Simulation summary

Within r²SCAN on r²SCAN+rVV10 geometries, an O atom (in a molecule with no bond to the surface; bonded to C; accepting 2 H bonds from O) of intact adsorbed acetylacetone (enol) on α-cristobalite SiO2(101) surface with 4.9 single silanol groups per nm² (surface coverage 0.61 nm⁻²) is found to have a ground-state partial charge on O from Bader analysis of -1.20 e, a Bader charge on O in the core-hole state, including the charge of the hole of -0.71 e and an adsorbate Bader electron gain in the core-hole state (overstates charge transfer) of 0.08.